Simulation summary

Formula & Symmetry & Case & Theory & Remark & Result \\
\hline
orthorhombic Pb$_2$Sn$_2$Se$_3$Te & #25 & - & DFT (r2SCAN) & - & a-axis lattice constant 4.365 Å; b 6.196 Å; c-axis lattice parameter 8.868 Å; density ρ 7.037 g cm⁻³; average nearest-neighbor distance ⟨d$_{NN}$⟩ 2.986 Å; average distance from Se to its 6 nearest neighbors 3.095 Å \\
hexagonal Y$_3$CuAl$_3$Si$_2$ & #189 & - & hybrid DFT (HSE06) & doubtful: it includes the strain energy of another functional's geometry & E$_f$ -0.7 eV atom⁻¹ \\
monoclinic Hf$_3$Cu$_4$Si$_4$ & #12 & neutral Cu on the Hf site (Cu$_\text{Hf}$) (6-fold site), 33 atoms per supercell, pure elements as reference & DFT (r2SCAN) & - & energy of formation 2.7 eV \\
V4AuAlC2 & P-6m2 & (11-20) surface, 5.8 Å film & DFT (PBEsol) & - & workfunction 4.1 eV \\
tetragonal IrNi$_4$Zn$_5$ & #123 & - & DFT (r2SCAN) & - & D(E) averaged from about 0.2 eV below to about 0.2 eV above E$_F$ 0.401 states/eV per atom \\
tetragonal ScZrP$_2$ & #123 & - & HISS & - & D(E) averaged from about 0.4 eV below to about 0.4 eV above E$_F$ 0.240 states/eV per atom \\
tetragonal NbMoN(100) & #129 & 10.8 Å slab & hybrid DFT (HSE06) & - & workfunction 3.7 eV \\
tetragonal HfPd$_6$Al & #123 & neutral Pd vacancy defect (Vac$_\text{Pd}$) (next to 2 Al, 2 Hf and 8 Pd), 32 atoms per supercell, pure elements as reference & r2SCAN+SOC & - & energy of formation 1.9 eV \\
Hf3Pd2NiGaAl2 & Amm2 & (010) surface, 6.1 Å film & DFT (PBEsol) & - & D(E) averaged from about 0.2 eV below to about 0.2 eV above E$_F$ 0.924 states/eV per atom \\
karrooite (MgTi$_2$O$_5$) & - & Ta substituting for Mg (Ta$_\text{Mg}$), sublattice concentration 1/6 & DFT (r2SCAN) & - & maximum spin magnetic moment on a single atom 0.434 μB \\
TiNi3Si8 & R-3m & Ge substituting for Si (site 1 of 4), 4.17% Ge & DFT (PBEsol) & - & D(E) averaged from about 0.4 eV below to about 0.4 eV above E$_F$ 0.396 states/eV per atom \\
tetragonal Ni$_6$GeTe$_2$(100) & #107 & 3.7 Å slab & optPBE-vdW & - & D(E) averaged from about 0.2 eV below to about 0.2 eV above E$_F$ 1.137 states/eV per atom \\
BaSbSe2F & P21/c & sheet, 1 layer & EV93 & - & effective mass of electrons 0.31 m_0 \\
monoclinic MgNiP$_2$O$_7$ & #5 & As substituting for O (As$_\text{O}$) (site 1 of 4), sublattice concentration 1/21 & hybrid DFT (HSE06) & - & computed largest gap near E$_F$ 2.212 eV; computed E$_{LUMO}$ − E$_{HOMO}$ 2.212 eV; total magnetic moment per cell 7 μB; maximum spin magnetic moment on a single atom 1.778 μB \\
rhombohedral W$_4$Ni$_9$ & #166 & neutral Ni vacancy defect (Vac$_\text{Ni}$) (6-fold site), 52-atom host supercell & DFT (r2SCAN) & - & average nearest-neighbor outward relaxation at the defect site -0.172 Å; largest displacement magnitude among host-lattice atoms 0.198 Å \\
Ag2GeS3 & Cm & Pb substituting for Ag, 1 in 12 & hybrid DFT (HSE06) & doubtful: it includes the strain energy of another functional's geometry & substitution energy E$_{sub}$ 0.9 eV \\